MgSc2Si2 (space group P4mm) by PET-OMAD-S+D3(BJ) (machine-learned potential) (remark: without LO-TO splitting) => highest Γ-point phonon frequency 501 cm⁻¹